Simulation summary

When monoclinic (P21/c) ZrO2 with Si on 3.12% of the cation sites and Ce on 3.12% of the cation sites (stress-free, one quasi-random Zr30SiCeO64 cell) is calculated with r2SCAN+rVV10, the calculated density is 5.757 g cm⁻³ and the effective frequency of the polar phonons is 349 cm-1.

We ran rev-vdW-DF2 on solid In2(dmae)2(Me)4 (molecular crystal, space group Pna21) and found that its crystal density is 1.700 g cm⁻³, its minimum cell length is 10.226 Å, its median of the three unit-cell edge lengths is 11.484 Å, its longest lattice parameter is 15.503 Å and its wavenumber of the lowest-lying optical phonon at the Brillouin zone center is 7 cm-1.

When monoclinic (P21/c) HfO2 with La on 6.25% of the cation sites and P on 6.25% of the cation sites (stress-free, one quasi-random Hf28La2P2O64 cell) is calculated with r2SCAN+rVV10, the calculated density is 9.357 g cm⁻³ and the effective frequency of the polar phonons is 326 cm-1.